Crystal, System, Method, Remark, Result
amorphous SiO₂ surface with an OH density of 4.1 nm⁻², "reaction O-[C5H13O2Si]* + RuCp2 → O-Ru(C5H5)* + [C5H13O2Si]C5H5 (RuCp2 = bis(cyclopentadienyl)ruthenium) at a full inhibitor layer of trimethoxy(propyl)silane (bound by Si(nPr)(OMe)3 + H* → SiC5H13O2* + CH4O; 2.8 per nm²), surface cell area 1.45 nm²", rev-vdW-DF2//r²SCAN+rVV10, "not checked against measurements; from a constrained structure, not a true saddle; one patch of a glass that a learned potential made; the slab has a lower form", energy of the transition state with respect to the separated reactants 4.82 eV; barrier height measured from the adsorbed state 5.30 eV
bare Ru(0001), "reaction C3H8ClSi* + H2 → SiMe3Cl + H* at a full inhibitor layer of chlorotrimethylsilane (bound by SiMe3Cl → SiC3H8Cl* + ½ H2; 1.9 per nm²), 1.57 nm² cell", rev-vdW-DF2//r²SCAN+rVV10, r2SCAN+rVV10 missed its lab check on layers' densities and losses; a barrierless path may exist; a higher saddle may lie on the way; some of the layer's molecules broke further as it was packed; the reference surface relaxed to a lower form; the surface rearranged as it relaxed, energy of the transition state with respect to the separated reactants 0.40 eV
amorphous Si3N4 with 4.3 NH2 and 4.3 NH per nm², "reaction [C2H4S2]H* + MoO2Cl2 → [C2H4S2]MoO2Cl* + HCl at a full inhibitor layer of 1,2-ethanedithiol (bound by ethanedithiol + NH2* → C2H5S2* + NH3; 3.4 per nm²), 1.16 nm² cell", r²SCAN+rVV10, not checked against measurements; its edge-sharing tetrahedra may be unusually reactive; one patch of a glass that a learned potential made; the reference layer relaxed to a lower form; the slab has a lower form, energy of the transition state with respect to the separated reactants 0.18 eV; barrier height measured from the adsorbed state 0.88 eV; reaction energy from the separated reactants to the adsorbed products -0.40 eV; ΔE_rxn (separated reactants → separated products) -0.06 eV